Calculated properties

crystal, space group, theory, result
α-PbO2-type germanium dioxide, -, r2SCAN shifted to the HSE06 gap, photon energy at which the direct absorption coefficient reaches 1 μm⁻¹ 4.11 eV; calculated optical absorption onset relative to Eg 0.13 eV; photon energy at which the direct absorption coefficient reaches 10 μm⁻¹ 6.35 eV; optical absorption coefficient for vertical transitions at a wavelength of 589 nm 0.00 per μm; photovoltaic efficiency limit of a 0.5 μm film from direct optical transitions 0.0 %
C12H20MgN2, #2, r2SCAN+rVV10, Bader partial charge averaged over N sites -1.46 e; Bader partial charge averaged over H sites 0.01 e; Bader partial charge averaged over Mg sites 1.67 e; Bader partial charge averaged over C sites 0.09 e
Zr2MnCaN4, #63, r2SCAN, Bader partial charge averaged over Ca sites 1.49 e; Bader partial charge averaged over Mn sites 1.14 e; Bader partial charge averaged over Zr sites 2.26 e; Bader partial charge averaged over N sites -1.79 e
Pa, Fm-3m, r2SCAN, "abs. cross section per particle volume (small sphere in water, 400–700 nm) 8.0 μm²/μm³; abs. cross section per particle volume (small sphere in water, 700–1350 nm) 2.3 μm²/μm³"
Ru3VY2, #194, r2SCAN, imaginary part of the interband dielectric function at 0.5 eV 93; imaginary part of the interband dielectric function at 0.75 eV 72; imaginary part of the interband dielectric function at 1 eV 53; imaginary part of the interband dielectric function at 1.25 eV 53; imaginary part of the interband dielectric function at 1.5 eV 47; imaginary part of the interband dielectric function at 2 eV 31
Pd3BBi, #221, r2SCAN, reflectivity at 450 nm 61 %; reflectivity at 550 nm 55 %; reflectivity at 633 nm 41 %; reflectivity at 650 nm 39 %
AlZn11Zr, #12, r2SCAN, bulk modulus B0 105 GPa
PbZrO3, Cm, r2SCAN, number of 2p electrons per oxygen atom in filled states 4.9; centre of gravity of the occupied O 2p states with respect to the top of the valence band -2.20 eV
AlB2-type gadolinium disilicide, -, r2SCAN, unscreened free-electron (Drude) plasma energy 4.84 eV; lowest principal unscreened plasma frequency 3.46 eV; lowest-energy plasmon 15.66 eV; −Re(ε)/Im(ε) at a wavelength of 633 nm 0.43; absorptance averaged over the solar spectrum in the opaque limit 33 %; light transmittance τv of a 10 nm layer 22 %
C14H10O2N4, #2, r2SCAN+rVV10, EFG Vzz (O) 17.4 ×10²¹ V/m²; asymmetry parameter of the electric field gradient at O 0.63; absolute value of the nuclear quadrupole coupling constant of oxygen 10.8 MHz; highest nuclear quadrupole resonance frequency of oxygen 3.03 MHz
Ru2NbHf, #225, r2SCAN, calculated E_gap with SO coupling 0.00 eV
Pt3PdZr2Si4, #115, r2SCAN, elastic modulus c11 232 GPa; elastic modulus c12 147 GPa; elastic modulus c13 179 GPa; elastic modulus c33 244 GPa; elastic modulus c44 43.3 GPa; elastic modulus c66 50.3 GPa